Simulation summary

Q: What does PBEsol give for Mg2SnSiO6 (space group R3) (remark: doubtful: it includes the strain energy of another functional's geometry)?
A: The energy of mixing from MgSiO3 and MgSnO3 in the R-3 structure is 29.52 meV/atom.